A Ga atom (with a share of the trapped electrons; neighbours O at 1.89, 1.95 and 1.98 Å; nearest metal Ga at 2.64 Å; 1.38 Å from the defect) at an O vacancy (charge 0; the missing O was bonded to 3 Ga; nearest metals Ga at 1.4 Å, Ga at 1.5 Å, Ga at 2.8 Å, Ga at 3.4 Å and Ga at 3.6 Å) in a-GaZnO (Ga:Zn = 2:1) was studied in LAK ΔSCF on r²SCAN geometries (remark: not checked against measurements; a learned potential made the glass; includes a lasting rearrangement of the glass), where its E_B(Ga 2p) − ⟨E_B(Ga 2p, defect-free film)⟩ equals -0.09 eV.

A Fe dopant on a Mo site in MoP (molybdenum phosphide) (space group P-6m2) (chemical potentials bounded by the elemental phases or spontaneous vacancy formation, competing compounds not considered) was studied in r2SCAN (remark: not checked against measurements), where its heat of solution of bulk iron at the Mo-rich limit equals 1.41 eV and its heat of solution of bulk iron at the P-rich limit equals 0.00 eV.

Within r2SCAN, the Sc-doped Σ3(110) twist grain boundary in bcc molybdenum (ground-state solute position, one solute per 0.84 nm² of boundary) is found to have a shortest Sc-Mo distance from the solute of 2.78 Å, a q_Bader of the Sc solute of 1.37 e and an atomic volume of the Sc solute (Voronoi) of 16.8 Å3.

Within r²SCAN+rVV10, a vacuum-separated ZrO2 (001) slab containing 8 cation planes and constructed from the non-centrosymmetric orthorhombic structure (space group Pca2_1) (polar axis along c, uptake of 2 H2O per face per 27 Å² cell, face polarity as cut) (remark: not checked against measurements; the film left that phase as it relaxed, and what it became depends on the search) is found to have a cation interlayer relaxation Δd_7,8 vs. bulk (counted from the P+ surface) of 8.8 %.